Within HSE06 ΔSCF on r2SCAN+rVV10 geometries, a surface O atom (bonded to 2 Hf, and to Hf of the adsorbate; 0.2 Å above the adsorbate-free surface's top heavy atom) beside intact adsorbed HfCl4 on bare monoclinic HfO2(001) (coverage 0.95 per nm²) (remark: its lab check passed, but had no case like this; the surface is metastable, as it has a lower form; partly dissociated, with a bond stretched by over 18%; a bond of the surface opens) is found to have a BE(O 1s) relative to E_vac of the surface prior to adsorption (single-line experimental calibration) of 536.15 eV and an O 1s core-level shift with respect to the substrate line of 0.11 eV.
Within PBEsol ΔSCF on r2SCAN+rVV10 geometries, a surface O atom (bonded to H and Al, and to B of the adsorbate; accepting an H bond from O; 0.1 Å below the adsorbate-free surface's top heavy atom; one of 2 alike) beside reacted BCl3 (split into BCl2 (on O) and Cl (on Al)) on hydroxylated (0001) surface of α-Al₂O₃ with OH coverages of 5.1 nm⁻² (terminal) and 5.1 nm⁻² (bridging) (adsorbed at a surface density of 0.73 × 10¹⁴ per cm²) (remark: its lab check passed, but had no case like this; other products may be lower) is found to have a BE(O 1s) relative to E_vac of the surface prior to adsorption (single-line experimental calibration) of 538.89 eV and an O 1s core-level shift with respect to the substrate line of 2.38 eV.